Calculated properties

When the point defect Mo_W in WNbSe4 (space group P-6m2) (on 1 of 4 sublattice sites) is calculated with r2SCAN+rVV10 (remark: doubtful: the cells may differ in a second way, such as a distortion that only some of them made, so their differences needn't come from the stated change), the ΔE_sub is -0.46 eV.